Calculations on the (100) facet of orthorhombic ordered Sr0.5Ca0.5CO3 (Pmc21) (top layer O, then CaCO, from the bulk band edges) with HSE06 yield a valence band maximum below the vacuum level of 7.82 eV.